| formula | system | method | remark | result |
|---|---|---|---|---|
| substitutional N on an O site near the amorphous SiO<sub>2</sub>/amorphous InGaZnO<sub>4</sub> interface | 6.5 Å from interface 1 in a-InGaZnO<sub>4</sub>, coordinated by 1 Ga, 1 In and 1 Zn | HISS | one site in one model; a metastable level in HSE06; the glass itself may hold the carrier; includes a wider rearrangement of the stack; not converged with the cell's size; an unsure charge correction; the same calculation in HSE06 missed its lab check | (+4/+3) charge transition level above the VBM of amorphous InGaZnO<sub>4</sub> 3.45 eV; (+3/+2) charge transition level above the VBM of amorphous InGaZnO<sub>4</sub> 2.87 eV |
| C on O's site with added F near the interface of amorphous Al2O3 on amorphous InGaZnO4 | 1.2 Å into the amorphous InGaZnO4 from interface 1 | TASK | one site in one model; the glass itself may hold the carrier; a nearby site is lower; a lower state of another sort isn't counted; includes a wider rearrangement of the stack; its depth differs with its charge; the same calculation in HSE06 missed its lab check | (+3/-1) charge transition level above the VBM of amorphous InGaZnO<sub>4</sub> 2.37 eV |
| C on O's site near the interface of amorphous HfO2 on amorphous InGaZnO4 | 1.0 Å into the amorphous InGaZnO4 from interface 2 | TASK | one site in one model; the glass itself may hold the carrier; includes a wider rearrangement of the stack; the same calculation in HSE06 missed its lab check | (+6/+4) charge transition level above the VBM of amorphous InGaZnO<sub>4</sub> 1.84 eV |